First-principles data

When MgYIr₄ (F4̄3m, #216) is calculated with HSE06 hybrid DFT, the heat of formation is -0.58 eV atom⁻¹. We ran DFT (PBEsol) on NbSn₂ (I4/mcm, #140) and found that its elastic stiffness constant C33 is 176.0 GPa, its elastic stiffness constant C44 is 52.48 GPa, its ν (Hill average) is 0.278, its longitudinal acoustic velocity (polycrystalline average) is 4.657 km s⁻¹, its polycrystalline transverse sound velocity is 2.581 km s⁻¹ and its Debye temperature ΘD from the average sound velocity is 306.0 K. When Ir₈Rh₂Co (C2/m, #12) is calculated with PBEsol+DMFT, the largest local d moment surviving at long times in the paramagnet is 0.489 μ_B, the highest instantaneous on-site magnetic moment of the d electrons is 1.586 μ_B and the mass enhancement m*/m is 1.165. We ran N12 on a (10-10) film of copper diselenide (roughly 10 angstroms thick) and found that its WF is 4.85 eV.